DFT results

## Al3PSeS2 (Cm)
rev-vdW-DF2 results
ΔH_f: -0.67 eV atom⁻¹